1. β-ZrF4(100) with one added ZrF4 unit, reaction ZrI2* + 2 F* → ZrF2I2(g) at the added Zr atom (originally bonded to 6 F), 1.54 nm² slab cell: HSE06-D3(BJ)//r²SCAN+rVV10 (remark: not checked against measurements) desorption energy of the etch product 1.74 eV
2. fluorinated (-111) surface of monoclinic HfO2 with 18.3 F atoms per nm², reaction Hf(OH)* + 3 F* → Hf vacancy + HfF3(OH)(g) at a top Hf atom (originally bonded to 6 F; already out on the surface, 6.3 Å from its lattice site), reconstructed surface, 1.31 nm² cell: ωB97M-V//r²SCAN+rVV10 (remark: not checked against measurements; the surface has many rebuilt forms, and lower ones may exist; the surface is metastable, as it has a lower form) desorption energy of the etch product 2.70 eV
3. (11-20)-oriented α-AlF3, reaction Al(NMe2)2* + F* → Al vacancy + AlF(NMe2)2(g) at a top Al atom (originally bonded to 5 F), 1.39 nm² slab cell: RPBE//r²SCAN+rVV10 (remark: not checked against measurements; a state may be metastable) desorption energy of the etch product 1.47 eV